Computed values

We ran r2SCAN on RuInSr2O6 [Fm-3m] and found that its DOS effective mass md* of the conduction band is 3.2 m_e, its conduction-band effective DOS at 300 K is 1.4e+20 cm^-3, its energy difference from the first conduction band to the next with the same spin is 0.25 eV, its effective mass of a hole (m*h) is 2.0 m_e, its m*_DOS,h is 3.1 m_e and its NV (300 K) is 1.4e+20 cm^-3. We ran r2SCAN+rVV10 on CuCsCl2 [R-3m] and found that its ΔHf is -1.4 eV atom⁻¹. When Ba2Ge3Si [Fmmm] is calculated with r2SCAN, the absorption cross section per unit volume of a small sphere in water from 400 to 700 nm is 18 μm²/μm³ and the absorption cross section per unit volume of a small sphere in water from 700 to 1350 nm is 8.6 μm²/μm³. When Pt2AcSr [Amm2] is calculated with r2SCAN, the reflectivity at 450 nm is 48 %, the reflectivity at 550 nm is 45 %, the reflectivity at 633 nm is 44 % and the reflectivity at 650 nm is 44 %. When PtRh4Ni4 [I4/mmm] is calculated with r2SCAN, the zz component of the Ni electric-field-gradient tensor in its principal axis system is 1.73 ×10²¹ V/m², the quadrupole asymmetry parameter for nickel is 0.75, the magnitude of CQ(Ni) is 6.77 MHz, the Ni NQR frequency ν_NQR (highest line) is 3.69 MHz, the zz component of the Rh electric-field-gradient tensor in its principal axis system is -0.96 ×10²¹ V/m² and the quadrupole asymmetry parameter for rhodium is 0.38. When Cu4Sr3Ge4 [Immm] is calculated with r2SCAN, the reflectivity at 450 nm is 36 %, the reflectivity at 550 nm is 46 %, the reflectivity at 633 nm is 48 % and the reflectivity at 650 nm is 49 %. When Rh2AgZn3 [Cmmm] is calculated with r2SCAN, the elastic tensor component C11 is 273 GPa, the elastic tensor component C12 is 91.2 GPa, the elastic tensor component C13 is 134 GPa, the elastic tensor component C22 is 258 GPa, the elastic tensor component C23 is 134 GPa and the elastic tensor component C33 is 221 GPa. When YCeTe3 [Cmcm] is calculated with r2SCAN+rVV10 shifted to the HSE06 gap, the calculated absorption threshold measured from the band-gap energy is 0.73 eV, the photon energy hν at the 10 per micron onset of direct absorption is 2.29 eV, the direct absorption coefficient at 589 nm is 6.6 per μm and the ideal solar cell efficiency for a 0.5 μm thick absorber with direct absorption only is 8.7 %. We ran r2SCAN on Al9Mn2La [P6/mmm] and found that its ε2^inter(3 eV) is 18 and its ε2^inter(5 eV) is 10. When Bi2AuCa4 [R-3m] is calculated with r2SCAN+rVV10, the reflectivity at 450 nm is 55 %, the reflectivity at 550 nm is 40 %, the reflectivity at 633 nm is 34 % and the reflectivity at 650 nm is 34 %. We ran r2SCAN+U shifted to the HSE06 gap on FeCuYRaO5 [P4mm] and found that its static refractive index n(0) is 2.20, its electronic contribution to the dielectric constant is 4.82, its index of refraction at 589 nm is 2.34, its Δn(λ → ∞) is 0.271, its birefringence (λ = 589 nm) is 0.407 and its V-number is 8.5. When ZnMgLa2 [P4/mmm] is calculated with r2SCAN (remark: metallic, and in good metals electrons carry most of the heat), the κe at 300 K (Wiedemann–Franz, PBEsol) is 15 W/(m K), the B/G is 1.87, the longitudinal sound velocity vL is 3.62 km/s, the shear sound velocity is 2.02 km/s, the average sound velocity is 2.25 km/s, the ΘD is 219 K and the minimum lattice contribution to the thermal conductivity is 0.45 W/(m K). We ran r2SCAN+U on Mg5MnO6 [C2/m] and found that its average volume per atom is 10 A^3/atom. When K2Y2SnS6 [C2/m] is calculated with r2SCAN+rVV10, the S 3p orbital occupancy per atom is 4.8 and the normalized first moment of the occupied S 3p projected density of states about the VBM is -1.40 eV. When In4Au3Ca2 [Pnma] is calculated with r2SCAN, the elastic tensor component C11 is 94.3 GPa, the elastic tensor component C12 is 55.5 GPa, the elastic tensor component C13 is 55.3 GPa, the elastic tensor component C22 is 88.9 GPa, the elastic tensor component C23 is 57.2 GPa and the elastic tensor component C33 is 88.6 GPa. We ran r2SCAN+rVV10 on Pt3Cu3Te8 [R-3m] and found that its g(EF) is 0.53 per eV per atom.